Computed values

| crystal | symmetry | system | functional | result |
|---|---|---|---|---|
| CuMg2AlS4 | I-42m | - | r²SCAN+D3(BJ)-ATM | mean electron effective mass 0.31 electron masses |
| tetragonal InZnScLu | I4/mmm, No. 139 | biaxial ε∥ = -3%, (110) plane | HISS+SOC | volume 21.3 Å³ per atom |
| tetragonal YEu4Ba | P4/mmm, No. 123 | - | SevenNet-l3i5 (machine-learned potential) | shear modulus (Hill average) 6.25 GPa; Young's modulus (Hill average) 16.50 GPa; elastic constant C11 22.94 GPa; elastic constant C12 6.79 GPa; elastic constant C13 14.03 GPa; elastic constant C33 24.57 GPa |
| rhombohedral AgLuSeTe | R-3m, No. 166 | - | GGA-PBEsol | mean electron effective mass 0.40 electron masses |